Within HSE12s, KHgF₃ (Pm-3m) is found to have a theoretical Eg (direct) of 5.901 eV, an arithmetic mean of the Voigt and Reuss shear moduli of 15.12 GPa, a Young's modulus (Voigt–Reuss–Hill average) of 41.82 GPa, an elastic stiffness coefficient c11 of 100.3 GPa, an elastic stiffness coefficient c12 of 39.35 GPa and an elastic stiffness coefficient c44 of 9.06 GPa.
TlHF₂ (R-3m) was studied in LC-ωPBE, where its theoretical band gap Eg equals 9.98 eV.
BaCaRuAlO₆ (F-43m) was studied in DFT-PBEsol (remark: not the ground state), where its bulk modulus B equals 176 GPa.
ZrMo2SiC4 (P3m1) (+1% biaxial strain in the (11-20) plane, other dimensions held) was studied in TM, where its density of states N(E) averaged over approximately EF ± 0.2 eV equals 0.351 states/eV per atom.
Within DFT (LDA), VPt₃Se₆Te₂ (P3m1) is found to have a magnetic moment per atom of 0.13 μB per atom.
Within PET-OMat-S (machine-learned potential), CrTi₃P₄ (P2/m) (remark: not the ground state; without LO-TO splitting) is found to have an ω_max(Γ) of 366 cm⁻¹.
Ba₂SnGeO₆ (P4/mmm) was studied in DFT-PBEsol, where its density of states N(E) averaged over approximately EF ± 0.2 eV equals 0.148 states/eV per atom.
InBi2Te4 (R-3m) (R-3m order with 20% unlike pairs) was studied in r2SCAN+D3(BJ), where its theoretical band gap Eg equals 0.00 eV.
Within DFT-HSE06, CdAl₄Sb₄Se (R3m) (ε_[11-20] = -1.2%, uniaxial) is found to have a theoretical band gap Eg of 1.50 eV.
Ca₂ZnSeO₆ (R-3) was studied in MACE-MPA-0 (machine-learned potential), where its atomic volume equals 11.5 Å³/atom.
Na3CrI6 (P-31c) was studied in DFT-r2SCAN, where its minimum optical phonon frequency ω_min at the Γ point (imaginary modes negative) equals 20.16 cm⁻¹.
Na4Co3IrTe8 (R-3m) was studied in DFT-PBEsol, where its atomic volume equals 27.6 Å³/atom.
HfZrSnSe₆ (R3) was studied in HSE06+D3, where its theoretical band gap Eg equals 0.80 eV.
Within DFT-HSE06, Sn4Si2TeSe (P-6m2) is found to have an atomic volume of 24.8 Å³/atom.
Ba₂ScO₄ (I4/mmm) was studied in BLYP (remark: doubtful: it includes the strain energy of another functional's geometry), where its ΔEf equals -3.01 eV per atom.
WAlO₄ (C2/m) ((100) plane strained biaxially by +3%, remaining dimensions unchanged) was studied in r2SCAN-L (remark: doubtful), where its electron effective mass equals 2.34 m₀.